DFT results

Within LAK on r2SCAN geometries, a Zn atom (bonded to 4 O; 3.83 Å from the defect) at interstitial H (charge -1; as H on metal; nearest metals Zn at 1.6 Å, In at 2.0 Å, In at 2.4 Å, Zn at 2.8 Å and Ga at 3.7 Å) in amorphous phase of In-Ga-Zn-O with 2:1:1 cation stoichiometry (remark: such values missed their lab check; a learned potential made the glass; usually not the lowest form at this charge; includes a lasting rearrangement of the glass) is found to have a C_Q (e²qQ/h) of ⁶⁷Zn of -23.8 MHz. Within LAK on r2SCAN geometries, a Zn atom (bonded to 4 O; 3.47 Å from the defect) (the higher in coupling of 2 such) at an O vacancy (charge +2; the missing O was bonded to 4 Zn; nearest metals Zn at 2.1 Å, Zn at 2.3 Å, Zn at 2.3 Å, Zn at 2.4 Å and Zn at 2.9 Å) in amorphous Ga-Zn mixed oxide with a molar Ga-to-Zn ratio of 1:5 (remark: such values missed their lab check; a learned potential made the glass) is found to have a C_Q (e²qQ/h) of ⁶⁷Zn of 20.5 MHz. Within r2SCAN, a Zn atom (bonded to 4 O; 3.89 Å from the defect) at an O vacancy holding one H (charge -1; as H on metal; the missing O was bonded to 1 Ga and 2 Zn; nearest metals Zn at 1.6 Å, Ga at 1.7 Å, Zn at 2.1 Å, Zn at 2.8 Å and Zn at 3.7 Å) in low-density amorphous structure of InGaZnO4 at 5.24 grams per cubic centimetre (remark: such values missed their lab check; a learned potential made the glass; it may ionize in a larger cell; metals trap two of the electrons, and in HSE06 such forms are almost never as stable as charge +1; the sign means little, as η is near 1) is found to have a C_Q (e²qQ/h) of ⁶⁷Zn of 11.8 MHz and an asymmetry parameter η of the electric field gradient tensor of 0.94. Within LAK on r2SCAN geometries, a Zn atom (bonded to 4 O; 3.03 Å from the defect) at an O vacancy (charge +2; the missing O was bonded to 4 In; nearest metals In at 2.4 Å, In at 2.4 Å, In at 2.5 Å, In at 2.7 Å and Zn at 3.0 Å) in amorphous In-Zn oxide (In:Zn = 1:2) (remark: such values missed their lab check; a learned potential made the glass; the structure isn't a minimum in HSE06) is found to have a C_Q (e²qQ/h) of ⁶⁷Zn of -28.4 MHz. Within r2SCAN, a Zn atom (neighbours O at 1.99, 2.02 and 2.04 Å; H at 1.62 Å; nearest metal In at 2.90 Å; 1.62 Å from the defect) at an O vacancy holding one H (charge +1; as H on metal; the missing O was bonded to 3 In and 1 Zn; nearest metals Zn at 1.8 Å, In at 2.1 Å, In at 2.3 Å, In at 2.6 Å and In at 3.4 Å) in amorphous In-Zn oxide (In:Zn = 2:1) (remark: such values missed their lab check; a learned potential made the glass; the sign means little, as η is near 1) is found to have a C_Q (e²qQ/h) of ⁶⁷Zn of -20.5 MHz and an asymmetry parameter η of the electric field gradient tensor of 0.94. Within LAK on r2SCAN geometries, a Zn atom (bonded to 4 O; 3.53 Å from the defect) at an O vacancy holding two H (charge +2; as one H on metal and a hydroxyl; the missing O was bonded to 3 In and 1 Zn; nearest metals In at 2.0 Å, Zn at 2.1 Å, In at 2.3 Å, In at 2.7 Å and Ga at 3.1 Å) in amorphous phase of In-Ga-Zn-O with 4:2:3 cation stoichiometry (remark: such values missed their lab check; a learned potential made the glass) is found to have a C_Q (e²qQ/h) of ⁶⁷Zn of 16.7 MHz. A Zn atom (bonded to 4 O and 1 H; to 4 O without the defect; 1.92 Å from the defect) at interstitial H (charge -1; as H on metal; nearest metals Ga at 1.6 Å, Zn at 1.9 Å, Ga at 2.5 Å, Zn at 3.2 Å and Zn at 3.5 Å) in amorphous phase of In-Ga-Zn-O with 1:3:6 cation stoichiometry was studied in HSE06 on r2SCAN geometries (remark: such values missed their lab check; a learned potential made the glass; usually not the lowest form at this charge), where its C_Q (e²qQ/h) of ⁶⁷Zn equals -18.8 MHz. A Zn atom (bonded to 4 O; 3.58 Å from the defect) at interstitial H (charge +1; as a hydroxyl; nearest metals In at 2.4 Å, In at 2.6 Å, In at 2.8 Å, In at 2.9 Å and In at 3.4 Å) in amorphous In-Ga-Zn oxide (In:Ga:Zn = 3:1:2) was studied in LAK on r2SCAN geometries (remark: such values missed their lab check; a learned potential made the glass), where its C_Q (e²qQ/h) of ⁶⁷Zn equals 35.6 MHz. A Zn atom (bonded to 3 O; to 4 O without the defect; 2.64 Å from the defect) at an O vacancy (charge 0; the missing O was bonded to 2 Ga and 2 Zn; nearest metals Zn at 1.7 Å, Ga at 1.8 Å, Ga at 1.8 Å, Zn at 2.6 Å and Zn at 3.1 Å) in amorphous Ga-Zn oxide (Ga:Zn = 1:1) was studied in HSE06 on r2SCAN geometries (remark: such values missed their lab check; a learned potential made the glass), where its C_Q (e²qQ/h) of ⁶⁷Zn equals 53.5 MHz. A Zn atom (bonded to 4 O; 3.70 Å from the defect) at an O vacancy (charge 0; the missing O was bonded to 2 In and 1 Zn; nearest metals Zn at 1.6 Å, In at 1.9 Å, In at 2.3 Å, Zn at 2.7 Å and Zn at 3.1 Å) in amorphous In-Zn mixed oxide with a molar In-to-Zn ratio of 1:3 was studied in HSE06 on r2SCAN geometries (remark: such values missed their lab check; a learned potential made the glass; it may ionize in a larger cell; the sign means little, as η is near 1), where its C_Q (e²qQ/h) of ⁶⁷Zn equals -14.4 MHz. A Zn atom (bonded to 4 O and 1 H; to 4 O without the defect; 1.85 Å from the defect) at interstitial H (charge -1; as H on metal; nearest metals Zn at 1.6 Å, Zn at 1.9 Å, Zn at 2.6 Å, Ga at 2.8 Å and Zn at 3.2 Å) in amorphous phase of In-Ga-Zn-O with 1:1:2 cation stoichiometry was studied in LAK on r2SCAN geometries (remark: such values missed their lab check; a learned potential made the glass; usually not the lowest form at this charge), where its C_Q (e²qQ/h) of ⁶⁷Zn equals 14.9 MHz. A Zn atom (bonded to 4 O at 1.92 to 2.17 Å) in amorphous phase of In-Ga-Zn-O with 5:1:3 cation stoichiometry (non-defective cell, melt-quench realization 4) was studied in r2SCAN (remark: such values missed their lab check; a learned potential made the glass), where its C_Q (e²qQ/h) of ⁶⁷Zn equals 21.4 MHz and its asymmetry parameter η of the electric field gradient tensor equals 0.67. Within r2SCAN, a Zn atom (bonded to 4 O at 1.94 to 2.12 Å) in amorphous phase of In-Ga-Zn-O with 5:1:6 cation stoichiometry (non-defective cell, melt-quench realization 2) (remark: such values missed their lab check; a learned potential made the glass; the sign means little, as η is near 1) is found to have a C_Q (e²qQ/h) of ⁶⁷Zn of 27.7 MHz and an asymmetry parameter η of the electric field gradient tensor of 0.98. A Zn atom (bonded to 4 O at 1.89 to 2.24 Å) in amorphous Ga-Zn mixed oxide with a molar Ga-to-Zn ratio of 1:2 (non-defective cell, melt-quench realization 2) was studied in HSE06 on r2SCAN geometries (remark: such values missed their lab check; a learned potential made the glass), where its C_Q (e²qQ/h) of ⁶⁷Zn equals 32.7 MHz. A Zn atom (bonded to 4 O; 3.61 Å from the defect) at an O vacancy holding one H (charge -1; as H on metal; the missing O was bonded to 3 In; nearest metals In at 2.1 Å, In at 2.1 Å, In at 2.2 Å, Ga at 3.3 Å and In at 3.3 Å) in amorphous phase of In-Ga-Zn-O with 2:1:2 cation stoichiometry was studied in r2SCAN (remark: such values missed their lab check; a learned potential made the glass; metals trap two of the electrons, and in HSE06 such forms are almost never as stable as charge +1; the sign means little, as η is near 1), where its C_Q (e²qQ/h) of ⁶⁷Zn equals 25.3 MHz and its asymmetry parameter η of the electric field gradient tensor equals 0.91. A Zn atom (bonded to 4 O at 1.93 to 2.01 Å) (the lower in coupling of 2 such) in amorphous phase of In-Ga-Zn-O with 1:1:4 cation stoichiometry (non-defective cell, melt-quench realization 1) was studied in LAK on r2SCAN geometries (remark: such values missed their lab check; a learned potential made the glass), where its C_Q (e²qQ/h) of ⁶⁷Zn equals -19.2 MHz. A Zn atom (bonded to 4 O at 1.92 to 2.46 Å) in amorphous phase of In-Ga-Zn-O with 1:4:1 cation stoichiometry (non-defective cell, melt-quench realization 1) was studied in r2SCAN with semicore states (remark: such values missed their lab check; a learned potential made the glass; the sign means little, as η is near 1), where its C_Q (e²qQ/h) of ⁶⁷Zn equals 37.3 MHz.